Formula, Symmetry, Case, Method, Remark, net spin moment [μ_B/atom]
Cu3Ni, I4/mmm, on the lattice of Cu3Al, revTPSS, -, 0.00
monoclinic VS (vanadium monosulfide), Cm, in the NbS lattice, DFT-PBEsol, doubtful, 0.00
1T-vanadium diselenide, -, under uniaxial strain of +1% in the [0001] direction, HSE06+D3(BJ), -, 0.34
CsCl-type MnPd, -, -1.2% (001) biaxial strain, DFT-r2SCAN, not the ground state, 2.31